PbZn2PSb (space group P4mm), at 1 GPa / DFT-LDA / calculated band-gap energy: 0.00 eV
ZnTiO3 (space group Pm-3m), on the lattice of CdTiO3 / DFT (PBEsol) (remark: doubtful) / near-Fermi-level density of states (DOS, window half-width ≈ 0.2 eV): 0.114 states/eV per atom
γ-Ge$_3$N$_4$ (space group Fd$\bar{3}$m), -0.75% biaxial strain in the (001) plane / AM05 / calculated band-gap energy: 2.03 eV
Au$_2$AsCl (space group R3m), on the lattice of Au2PCl / DFT (PBE) / near-Fermi-level density of states (DOS, window half-width ≈ 0.2 eV): 0.320 states/eV per atom / Fermi-surface average of v$_F$: 5.204 10⁵ m/s
Hf$_4$C$_3$N (space group Pm$\bar{3}$m) / SevenNet-0 (machine-learned potential) / enthalpy of formation: -1.24 eV atom⁻¹
WMo$_3$Si$_8$ (tungsten molybdenum silicide) (space group C2/m), -1.6% biaxial strain in the (001) plane / r2SCAN meta-GGA / near-Fermi-level density of states (DOS, window half-width ≈ 0.4 eV): 0.091 states/eV per atom / E$_{strained}$ − E$_{unstrained}$: 12.23 meV/atom / mean biaxial stress (tension positive): -9.239 GPa
Ga$_2$SeS, free-standing 2D crystal / DFT (PBEsol) (remark: doubtful) / E$_{vac}$ − E$_{CBM}$: 3.94 eV
Al$_3$GaP$_4$ (aluminum gallium phosphide) (space group I422), at 3 GPa / DFT (PBEsol) / lattice constant a: 6.282 angstrom / c lattice constant: 6.176 angstrom / theoretical density: 3.741 g/cm³ / avg. NN distance r$_{NN}$: 2.481 angstrom / average distance from the P site to its 2 nearest neighbors: 2.398 angstrom
Ta$_2$NbN$_3$ (tantalum niobium nitride) (space group P$\bar{6}$), -2.4% biaxial strain in the (0001) plane / PET-OMat-S (machine-learned potential) / volume: 11.2 A^3/atom
rock-salt RbF / revPBE / ε$_s$: 9.1 [measured: static permittivity 6.5 (NaCl structure, 300 K)]
Sc$_2$YInN$_4$ (scandium yttrium indium nitride) (space group Pmm2) / HSE06 hybrid DFT / calculated E$_g$ (direct): 1.802 eV
Sn$_2$Si$_3$C$_4$Ge (space group Cm), +2% biaxial strain in the (001) plane / DFT (PBEsol) (remark: doubtful: the k-mesh, or the interpolation on it, may be too coarse) / near-Fermi-level density of states (DOS, window half-width ≈ 0.2 eV): 0.108 states/eV per atom